Task: estimate the r2SCAN+rVV10 result for KAg$_{2}$VS$_{4}$ [I-42m].
Answer: density 3.95 g/cm³, cohesive energy 3.83 eV/atom and states at Fermi level 0.012 per eV per atom

Task: estimate the PBE result for ErVB$_{3}$ [P2$_{1}$/m].
Answer: density 7.68 g/cm³, energy above competing phases 14 meV/atom and states at Fermi level 0.35 per eV per atom